DFT results

Co5Ni [P-62m, no. 189] / r²SCAN+rVV10 / density 9.32 g/cm³ / energy above competing phases 21 meV/atom / cohesive energy 4.97 eV/atom / states at Fermi level 0.83 per eV per atom
V3Mo3Ge2 [R32, no. 155], (10-11) slab / PET-MAD, on structures that it relaxed and DFT didn't (remark: on (10−11), O next to V, H to Mo and V) / energy of H2O's fragments side by side by a learned potential, which relaxed the structures -2.18 eV
Ta7Al [Im-3m, no. 229], (110) slab, slab: large / r2SCAN / adsorption energy of O by r2SCAN -2.998 eV
Ag7Cd4ZnGe4S16 [P1, no. 1] / r²SCANh / largest atomic moment 0.13 μB / magnetisation 0.01 T
MoSCl [F-43m] / r²SCAN+rVV10 / computed band gap 1.11 eV
La2FeGaO6 [P21/c], neutral O vacancy / r²SCAN+U / change of the net moment by a vacancy 0.00 μB
ordered MgGeAs1.5P0.5 [C2, no. 5], aluminum in an interstitial position / the study of a defect (r²SCAN, against HSE06's band edges) / defect's formation energy in mid-gap, under the growth that favours it 3.53 eV / interstitial's formation energy in mid-gap, from its element 2.23 eV
V5Te4 [C2/m, no. 12] / r²SCAN+rVV10 / largest atomic moment 2.24 μB / magnetisation 0.17 T / size of the spin polarisation at Fermi level 41 %